Hf2 Sn1 [No. 140] by PBEsol → bulk modulus B 123 GPa
ordered Mg0.5Zn0.5Au [No. 123] by PBEsol → bulk modulus B 114 GPa
I4 In1 K2 Na1 [No. 10] by PET-OMAD-S (machine-learned potential) → bulk modulus B 15 GPa
Mo1 Nb1 Pd1 [No. 129] by PBEsol → bulk modulus B 230 GPa
Cd1 Ga2 S4 [No. 111] by PET-OMat-S (machine-learned potential) → bulk modulus B 43 GPa
TaHfMo2P4 [Pmm2] by HSE06 → bulk modulus B 207 GPa
CaAuZn2Ge [I4mm] by MACE-MPA-0 (machine-learned potential) → bulk modulus B 67 GPa
ordered Na2ZrSe1.5S1.5 [No. 8] by PET-OMat-S+D3(BJ) (machine-learned potential) → bulk modulus B 40 GPa
B1 N2 Na2 Rb1 [No. 139] by PBEsol → bulk modulus B 45 GPa
Ba2AlAu [P3m1] by MACE-MPA-0 (machine-learned potential) → bulk modulus B 12 GPa
Co1 Pb2 [No. 140] by r²SCAN → bulk modulus B 84 GPa
C1 N3 Nb1 W3 [No. 187] by PET-OMAD-S (machine-learned potential) → bulk modulus B 355 GPa
Li4OCl2 [I4/mmm] by LDA → bulk modulus B 51 GPa
Hf1 V5 W2 [No. 139] by PET-MAD-S 1.6 (machine-learned potential) → bulk modulus B 173 GPa
Ag1 Al1 Ir1 Zr1 [No. 216] by r²SCAN → bulk modulus B 171 GPa
C1 Nb1 Se2 Ta1 [No. 156] by HSE06+D3(BJ) → bulk modulus B 98 GPa
Au1 Cu1 Rh1 Sc1 [No. 47] by PBEsol → bulk modulus B 167 GPa
C1 Si1 Sn6 [No. 156] by PBEsol → bulk modulus B 52 GPa
Cu1 K1 Mg1 S2 [No. 13] by SevenNet-0 (machine-learned potential) → bulk modulus B 23 GPa
Ag1 Mg1 Pd2 [No. 123] by PBEsol → bulk modulus B 128 GPa
ZnMoO4 [C2/c] by PET-OMat-S (machine-learned potential) (remark: doubtful: the cell is unstable against strain in DFT) → bulk modulus B 73 GPa
Lu1 N6 Y5 [No. 12] by PBEsol → bulk modulus B 173 GPa
As1 Br1 Se1 [No. 160] by PET-OMat-S+D3(BJ) (machine-learned potential) → bulk modulus B 18 GPa
Au1 Ni1 Pt1 Ta1 [No. 119] by PET-OMat-S (machine-learned potential) → bulk modulus B 220 GPa
Au1 Hf2 Ni1 [No. 99] by PBEsol → bulk modulus B 153 GPa
Ca1 Si2 Y1 [No. 38] by PBEsol → bulk modulus B 75 GPa
Ge3 Pt1 S4 Se2 Te2 [No. 1] by PET-OMat-S+D3(BJ) (machine-learned potential) → bulk modulus B 31 GPa
Ca1 Cd1 P4 Sn2 [No. 82] by PBEsol → bulk modulus B 56 GPa
Sc2 Se3 [No. 15] by PET-OMAD-S (machine-learned potential) → bulk modulus B 50 GPa
As3 Bi1 Hg2 Sn2 [No. 5] by PET-OMAD-S (machine-learned potential) → bulk modulus B 33 GPa
ordered Sr0.5Ca0.5SnO3 [No. 38] by PBEsol → bulk modulus B 136 GPa
ordered Cd0.75Hg0.25S0.25Te0.75 [No. 156] by PBEsol → bulk modulus B 44 GPa